Simulation summary

Calculations on Sr2AuGa7 (space group P-4m2) with r²SCAN yield a plasma frequency of 4.67 eV, an rms Fermi velocity ⟨v_F²⟩^(1/2) of 7.75 ×10⁵ m/s, an electrical resistivity times electron MFP of 18.6 ×10⁻¹⁶ Ω m², a minimum plasma frequency of 3.18 eV, a largest principal plasma frequency of 5.26 eV and a ρλ product along the best axis of 15.2 ×10⁻¹⁶ Ω m².
Calculations on orthorhombic HoPt2Si (space group Pnma) with r²SCAN yield an unscreened intraband plasma energy of 2.92 eV, a minimum principal-axis bare plasma energy ħω_p,min of 2.37 eV, a lowest-energy plasmon of 18.45 eV, a fraction of incident sunlight absorbed by an opaque specimen of 49 %, a T_vis of a 10 nm film of 23 % and a spectral width of the hyperbolic regime of 0.00 eV.
Calculations on tetragonal La5AlSe4 (space group I4/m) with r²SCAN+rVV10 yield a reflectance at 450 nm of 25 %, a reflectance at 550 nm of 33 %, a reflectance at 633 nm of 36 % and a reflectance at 650 nm of 37 %.
Calculations on triclinic Ni5(SeO3)4Br2 (space group P-1) with r²SCAN+U yield a modulus of rigidity (G) of 30.4 GPa, a Young modulus of 77.7 GPa, a Poisson's ratio ν of 0.28, a D_calc of 4.72 g/cm3, a modulus of hydrostatic compression of 54.5 GPa and a universal anisotropy index A^U of 1.0.